formula  symmetry  case  functional  remark  result
amorphous form of Ga₂O₃  -  Ga atom (neighbours O at 1.86, 1.86, 1.89 and 1.90 Å; nearest metal Ga at 2.90 Å; 2.35 Å from the defect) at interstitial H (charge 0; as a hydroxyl; nearest metals Ga at 2.4 Å, Ga at 2.6 Å, Ga at 2.6 Å, Ga at 3.2 Å and Ga at 3.2 Å)  LAK on r²SCAN geometries  not checked against measurements; a learned potential made the glass; the isotropic part lacks core polarization; this form is never the stable one in HSE06  isotropic hyperfine coupling a_iso of gallium-69 58.9 MHz; smallest-magnitude principal component of the ⁶⁹Ga HFC tensor 56.4 MHz; ⁶⁹Ga hyperfine principal value (intermediate in magnitude) 57.7 MHz; gallium-69 principal hyperfine parameter A of largest magnitude 62.7 MHz
beta-Si₃N₄  P6₃/m  arsenic-for-nitrogen substitution (As_{N}), 1×10²⁰ cm⁻³ defects on 6h N sites, charge state +2, relaxed to As_i–V_N-like geometry, electron-phonon scattering not included  HSE06 (partly with r²SCAN force constants) + T-matrix and Boltzmann transport  the same calculation in r2SCAN missed its lab check on dopants that give free carriers; the defect's scattering is probably a little low; this method makes the pure crystal's conductivity far too high  mean defect scattering rate of 2 THz phonons 5.0 ns⁻¹; mean defect scattering rate of 3 THz phonons 210 ns⁻¹; mean defect scattering rate of 4 THz phonons 300 ns⁻¹; mean defect scattering rate of 6 THz phonons 220 ns⁻¹; mean defect scattering rate of 8 THz phonons 180 ns⁻¹; mean defect scattering rate of 12 THz phonons 180 ns⁻¹
polar orthorhombic (Pca21) ZrO2 with Y on 12.5% of the cation sites and compensating vacancies on 3.12% of the O sites, with the dopants clustered on neighbouring sites  -  stress-free, Zr28Y4O62 cell  r²SCAN+rVV10  the polar phase is strongly distorted  cell volume per cation 34.51 Å³; average anion off-centring along the polar direction, relative to the fluorite sites 0.207 Å
diamond cubic Si  Fd3̄m  nitrogen-vacancy pair (N_{Si}–V_{Si}), lowest-energy configuration for each charge state  r²SCAN  -  lowest principal value of the force dipole tensor at defect charge q = 0 (positive when it dilates the crystal) -35.9 eV; P_2 (q = 0), elastic dipole tensor eigenvalue with P_1 ≤ P_2 ≤ P_3 (positive for expansion) -20.6 eV; elastic dipole tensor, max. principal value (q = 0, > 0 for expansion) -2.8 eV
low-density a-InGaZnO₄ (ρ = 5.53 g/cm³)  -  Ga atom (bonded to 4 O; 3.05 Å from the defect) at interstitial H (charge +1; as a hydroxyl; nearest metals In at 2.6 Å, In at 2.6 Å, Zn at 2.8 Å, Ga at 3.0 Å and Ga at 3.0 Å)  r²SCAN  such values missed their lab check; a learned potential made the glass  gallium-71 quadrupolar coupling C_Q -10.7 MHz; electric field gradient asymmetry parameter 0.55
OH-terminated amorphous TiO₂ (4.1 OH nm⁻²)  -  reaction HfCp2Cl2 → Hf(C5H5)2Cl* + Cl* (HfCp2Cl2 = dichlorobis(cyclopentadienyl)hafnium), 1.46 nm² supercell  rev-vdW-DF2//r²SCAN+rVV10  not checked against measurements; one patch of a glass that a learned potential made  annealed-surface reaction energy, separated reactants to adsorbed products -1.20 eV
clean tungsten (110) surface  -  reaction Hf(NEtMe)4 → C12H31HfN4* + H* (by C-H scission; Hf(NEtMe)4 = tetrakis(ethylmethylamido)hafnium) at a full inhibitor layer of butanal (bound by butanal → C4H7O* + ½ H2; 4.0 per nm²), 1.48 nm² supercell  rev-vdW-DF2//r²SCAN+rVV10  not checked against measurements  reaction energy from the separated reactants to the adsorbed products 1.05 eV
ring ligand detachment from adsorbed Ir(cyclo[C(CHCH₃)CHCHCHCH]) to form Ir* and cyclo[C(CHCH₃)CHCHCHCH]* on the mixed Al–Ir termination of IrAl(110)  -  -  harmonic transition-state theory on optB88-vdW//rev-vdW-DF2  the same calculation in rev-vdW-DF2 missed its lab check on barriers; a much lower path may exist  log10 of the forward rate coefficient in s⁻¹ at 200 °C 0.1; log10 of the forward rate coefficient in s⁻¹ at 300 °C 2.4; log10 of the forward rate coefficient in s⁻¹ at 400 °C 4.1; log10 of the backward rate constant in site⁻¹ s⁻¹ at 300 °C and unit coverages 7.1
freestanding (111)-oriented nonpolar Pbcn HfO₂ thin film with a thickness of 2 cation layers  -  hkl relative to a 4.9 Å × 5.7 Å × 5.2 Å cell, unpassivated  r²SCAN+rVV10  the same calculation in HSE06 missed its lab check; the k-mesh can miss a band edge  ionization energy (IE) from the bulk VBM to the mean vacuum level of the two faces 7.46 eV
rearranged form of amorphous SiO2 with OH, after adsorbing 2.8 HF per nm²  -  removal of one surface atom as H2O(g), 1.45 nm² cell  RPBE//r²SCAN+rVV10  not checked against measurements; a rebuilt layer, which a real surface needn't reach; an upper bound; one patch of a glass that a learned potential made  lowest-energy removal cost among the sites examined, any ligands taken off the surface 0.11 eV
Re₂Sc₅C₇  Cmmm  r2SCAN-relaxed structure, c < a < b  r²SCAN + Boltzmann transport with a constant mean free path  this method missed its lab check; so anisotropic that a polycrystal's value can lie far from the mean  Hall carrier density at 295 K from the absolute value of the average Hall coefficient 1.05 ×10²² cm⁻³; μ_H(295 K) per nm of mean free path 2.13 cm2/V·s
a 2-atom Pt cluster on bare TaC(100)  -  unreacted with the surface  RPBE  the same calculation in r2SCAN+rVV10 missed its lab check  energy of the heaped or upright form less the flat-lying form 1.17 eV
transition state of the gas-phase protolysis Ir(C2H4)2Cp + CH3OH → Ir(C2H4)2(CH3O) + CpH  -  on the singlet potential energy surface  ωB97X-D3(BJ)  -  r(H–C) for the bond being formed 1.25 Å; forming-bond H-C Mayer BO 0.63
free-standing (111) slab of polar orthorhombic (Pca21) Hf₀.₅Zr₀.₅O₂ with 5 cation layers  -  polar axis along c, alternating Hf and Zr planes, 4 HF adsorbed per 45 Å² surface cell on each side  r²SCAN+rVV10  the same calculation in HSE06 missed its lab check; some molecules are loosely bound and turn easily; sensitive to the arrangement of H; the k-mesh can miss a band edge  ionisation energy from the bulk band edge (polarisation's positive face) 5.66 eV; bulk-referenced ionization potential of the negatively polarized surface 8.90 eV
bare Ru(0001)  -  reaction Hf(NMe2)4 → C8H23HfN4* + H* (by C-H scission; Hf(NMe2)4 = tetrakis(dimethylamido)hafnium) at a full inhibitor layer of butanal (bound by butanal → C4H7O* + ½ H2; 3.8 per nm²), 1.57 nm² cell, gas at 10 Pa  transition-state theory on rev-vdW-DF2//r²SCAN+rVV10  not checked against measurements; a product has no bond to the surface, and might desorb; with estimated vibrations  log10(k_−1/s⁻¹) for the reverse step at 250 °C 7.7
VSi2  P6222  -  r²SCAN  -  mean net Bader charge per V atom 0.86 e; mean net Bader charge per Si atom -0.43 e
hydrogenated amorphous SiC with 42 atomic percent hydrogen (simulated as Si₄₀C₄₄H₆₀)  -  reaction Si-C + H2O → Si-OH + H-C of one molecule with one Si-C bond, for a single site chosen for its low-energy transition state, bond length 1.92 Å, the Si under attack bound to 1 H and 3 C and the departing C to 4 Si, Si–C–Si angles to the bond 82°, 110° and 130°  r²SCAN on r²SCAN+rVV10 geometries  barely checked against measurements; the glass is a bond-switching model; probably about 0.2 eV too low, to judge by coupled cluster on molecules  TS energy (relative to the isolated molecule and bare glass) 1.20 eV; barrier height from the molecule's lowest-energy configuration adjacent to the bond 0.99 eV
Ti-doped tetragonal HfO₂ (P42/nmc) with 6.25% of the cation sites substituted  -  lattice-matched to the polar phase's (111) plane under +2% biaxial strain, own minimum-energy orientation, cation disorder from a single Hf₃₀Ti₂O₆₄ SQS  r²SCAN  not checked against measurements; the tetragonal cell is distorted, and is tetragonal only on average  shortest axis of the pseudocubic unit cell 5.073 Å; intermediate pseudocubic lattice parameter 5.080 Å; longest edge of the pseudocubic cell 5.216 Å
wurtzite AlN with In on 8.33% of the cation sites  -  (0001) film at -1% biaxial strain, one quasi-random Al44In4N48 cell  r²SCAN+rVV10  not checked against measurements  clamped static relative permittivity perpendicular to the c axis 7.91; static dielectric constant parallel to c at constant strain, ε_∥^S 9.28
insertion MoO₂I₂(g) + SiCl₂(g) → MoO₂(SiCl₂I)I(g)  -  -  PBE0-D3(BJ)//ωB97X-D3(BJ)  the same calculation in ωB97M-V missed its lab check on transition metals' reaction enthalpies; a species has a lower, rearranged form  heat of reaction ΔH at 298 K -117.0 kJ/mol
reaction TiCp(NH)Cl* → TiCp(NH)* + Cl* on N/Ti-terminated TiN(100)  -  -  optB88-vdW//rev-vdW-DF2  the same calculation in rev-vdW-DF2 missed its lab check  activation barrier relative to the adsorbed reactant 1.05 eV
aqueous cleavage of the Si-O bond of Si(OH)F2-OSiH3 (a cluster model of SiO2) by water (helped by NH4⁺)  -  3 additional explicit water molecules, 1 M etchant, associative mechanism  PBE0-D3(BJ)/SMD//B3LYP-D4  this method missed its lab check  free energy of the pre-reaction complex with respect to the isolated reactants at 25 °C 13.5 kJ/mol; relative Gibbs energy of TS1 (Si-O formation, 25 °C, separated reactants taken as zero) 41.3 kJ/mol; ΔG for forming the first intermediate, an adduct, from the separate reactants at 25 °C 28.9 kJ/mol; relative Gibbs energy of the adduct INT2 (25 °C, separated reactants as zero) 34.6 kJ/mol; relative free energy ΔG of the adduct INT3 at 25 °C with the separated reactants as reference 49.5 kJ/mol; ΔG_PC relative to isolated reactants (T = 25 °C) 19.0 kJ/mol
amorphous In-Ga-Zn oxide (In:Ga:Zn = 2:2:1)  -  O atom (of a hydroxyl; neighbours Zn at 1.99 Å (which has 4 O), In at 2.12 Å (6 O), In at 2.55 Å (6 O); H at 0.985 Å; 0.98 Å from the defect) at interstitial H (charge +1; as a hydroxyl; nearest metals Zn at 2.5 Å, Zn at 2.7 Å, Ga at 2.8 Å, In at 2.8 Å and In at 2.9 Å)  r²SCAN  not checked against measurements; a learned potential made the glass; without the cell's charged background, about 0.2 eV higher per unit of positive charge; with the core hole its sign may differ  initial-state oxygen 1s core-electron binding energy minus its mean value in the film without defects 0.68 eV; defect-induced initial-state shift in the O 1s binding energy of the same atom 1.59 eV
AlRu  Pm3̄m  [110] tensile deformation with full transverse and shear relaxation  r²SCAN  run without spin, though a magnetic state lies lower at the highest stress; past the first instability in r2SCAN  bond distance r_Ru–Al (bond with the largest elongation, ε_tensile = 32.5%) 3.137 Å